orthorhombic MoRuP
functional: r2SCAN
free-carrier plasma frequency: 2.16 eV
vF,rms: 2.48 ×10⁵ m/s
ρ0 × λ: 29.0 ×10⁻¹⁶ Ω m²
ωp,min: 1.93 eV
Drude plasma energy (maximum over directions): 2.38 eV
resistivity–mean free path product along the best axis: 21.4 ×10⁻¹⁶ Ω m²